First-principles data

When Zn(OH)F (P3m1, #156) (compare: structure) is calculated with PBEsol against the same structure, the relative energy ΔE$_{PBEsol}$ referenced to the lower-energy structure reported for the trial is 40 meV/atom.
We ran PBEsol against the same structure on CsYCdTe$_{3}$ (R3m, #160) (compare: structure) and found that its relative energy ΔE$_{PBEsol}$ referenced to the lower-energy structure reported for the trial is 44 meV/atom.
We ran PBEsol against the same structure on ZnAl$_{2}$Se$_{4}$ (Amm2, #38) (compare: structure) and found that its relative energy ΔE$_{PBEsol}$ referenced to the lower-energy structure reported for the trial is 42 meV/atom.
When OII-HfO$_{2}$ (compare: structure) is calculated with PBEsol against the same structure, the relative energy ΔE$_{PBEsol}$ referenced to the lower-energy structure reported for the trial is 90 meV/atom.
We ran PBEsol against the same structure on AlF$_{3}$ (Cmmm, #65) (compare: structure) and found that its relative energy ΔE$_{PBEsol}$ referenced to the lower-energy structure reported for the trial is 34 meV/atom.
We ran PBEsol against the same structure on KTaO$_{3}$ (Ima2, #46) (compare: structure) and found that its relative energy ΔE$_{PBEsol}$ referenced to the lower-energy structure reported for the trial is 77 meV/atom.
We ran PBEsol against the same structure on BeCN$_{2}$ (I$\bar{4}$m2, #119) (compare: structure) and found that its relative energy ΔE$_{PBEsol}$ referenced to the lower-energy structure reported for the trial is 127 meV/atom.
We ran PBEsol against the same structure on KAgS (P6$_{3}$/mmc, #194) (compare: structure) and found that its relative energy ΔE$_{PBEsol}$ referenced to the lower-energy structure reported for the trial is 14 meV/atom.